{"formula": "MgZnCl4", "case": "Cu substituting for Zn in a sheet, 16.7% Cu", "xc": "DFT (PBE)", "height between the outermost atoms [Å]": 2.832, "mean distance from the doped site to its 6 nearest neighbours [Å]": 2.480, "change in area per atom [%]": -0.093}